DFT results

Ag$_2$La$_2$O$_5$ (C2/m, no. 12), (100) facet, 6.1 Å thick / PBEsol / vacuum work function 4.85 eV
N$_5$Ta$_4$ (I4/m, no. 87), boron substitutional on nitrogen (5-fold site), 1 of 20 replaced / r2SCAN / density of states N(E) averaged over approximately E$_F$ ± 0.4 eV 0.172 states/eV per atom